According to LAK on r2SCAN geometries, a Ga atom (bonded to 5 O; to 4 O without the defect; 3.36 Å from the defect) at an O vacancy with one H 3.6 Å away (charge -1; as H on metal; the missing O was bonded to 1 In and 2 Ga; the metals nearest to the vacant site are In at 1.5 Å, Ga at 1.7 Å, In at 2.5 Å, Ga at 3.0 Å and Ga at 3.3 Å) in amorphous In-Ga oxide (In:Ga = 1:2) (remark: such values missed their lab check; a learned potential made the glass; metals trap two of the electrons, and in HSE06 such forms are almost never as stable as charge +1) has a gallium-71 quadrupolar coupling C_Q of -17.9 MHz.

According to optB88-vdW//rev-vdW-DF2, TaH3* → TaH2* + H* on the N-terminated ε-TaN(10-11) surface (remark: this method puts whole depositions too far uphill) has a surface reaction energy ΔE, each adsorbate in its own cell of -0.26 eV.

According to rev-vdW-DF2, a bilayer of H-WSTe (Te-W-S from the bottom) on H-WSTe (S-W-Te from the bottom) sliding from AbA BcB to AbA CaC stacking (sites lettered from the bottom, anions in capitals) (remark: not checked against measurements; sensitive to the choice of valence shells) has a layer-layer binding energy of 22.53 meV Å⁻², a sliding activation barrier Ea of 14.90 meV per unit cell, a sliding energy barrier per unit area of 1.537 meV Å⁻² and a critical shear stress for interlayer sliding of 401 MPa.

At the HSE06 ΔSCF on r2SCAN geometries level, In on Zn's site in zinc-blende ZnSe [F-43m] (charge +1, atom: Se with 3 Zn at 2.49 Å and 1 In at 2.59 Å, 2.6 Å from the defect) (remark: such values missed their lab check, which had only other elements) shows a Se 3d BE shift vs. pristine crystal of 0.64 eV.

According to DFT-PBEsol, TiAl [No. 123] (L10 structure, under a constant hydrostatic tension of 2 GPa, in tension along [001], other stresses relaxed, stress and strain counted from the hydrostatic state) (remark: not checked against measurements; in r2SCAN an instability sets in before the peak) has a theoretical tensile strength, taken at the first true-stress peak of 27.6 GPa and a nominal tensile strain at the stress maximum of 35 %.

At the HISS level, V_O–H complex near the a-HfO2/a-In2O3 interface (5.4 Å into the amorphous HfO2 from interface 1) (remark: one site in one model; the defect moves or rebonds away from this site; a lower structure may be missing; the passivant doesn't stay bonded at the defect; includes a wider rearrangement of the stack; not checked against measurements) shows a passivation reaction energy referenced to H2 molecules, with the Fermi level at mid-gap of amorphous In2O3 (negative = exothermic) of -2.12 eV.

At the HSE06 ΔSCF on r2SCAN geometries level, a Zn atom (neighbours O at 1.89, 1.95 and 1.95 Å; H at 1.61 Å; nearest metal In at 2.88 Å; 1.61 Å from the defect) at an O vacancy holding one H (charge -1; as H on metal; the missing O was bonded to 1 In, 1 Ga and 2 Zn; nearest metals In at 1.6 Å, Ga at 1.6 Å, Zn at 2.5 Å, Ga at 2.9 Å and Zn at 2.9 Å) in amorphous In-Ga-Zn oxide (In:Ga:Zn = 1:1:2) (remark: not checked against measurements; a learned potential made the glass; metals trap two of the electrons, and in HSE06 such forms are almost never as stable as charge +1; without the cell's charged background, about 0.2 eV higher per unit of positive charge) shows a Zn 2p XPS binding energy shift vs. the mean over Zn atoms in the defect-free film of -0.56 eV.

At the DFT-r2SCAN level, an O atom (bonded to 1 In and 3 Zn; 3.33 Å from the defect) at interstitial H (charge -1; as H on metal; nearest metals Ga at 1.8 Å, In at 1.9 Å, Ga at 2.6 Å, In at 2.8 Å and Zn at 3.5 Å) in a-InGaZnO4 model prepared by cooling at 3 K/ps (remark: not checked against measurements; a learned potential made the glass; usually not the lowest form at this charge; includes a lasting rearrangement of the glass; without the cell's charged background, about 0.2 eV higher per unit of positive charge; with the core hole its sign may differ) shows an initial-state O 1s core-level shift (CLS) from the mean O binding energy in the defect-free film of 0.03 eV and an initial-state ΔBE(O 1s) vs. the same atom without the defect of 0.04 eV.